Calculated properties

We ran r2SCAN+rVV10 on a free-standing (001) slab of polar orthorhombic (Pca21) HfO2 with 6 cation layers (polar axis c, 1×2 cell, with 2 × (OH⁻ added on the positive face and H⁺ added on the negative face), doped with 1 La for Hf and 1 F for O per 52 Å² cell, dopants in the middle layers) (remark: not checked against measurements) and found that its shortest distance from La to F is 3.16 Å and its mean change in the bond vectors far from the dopants is 0.13 Å.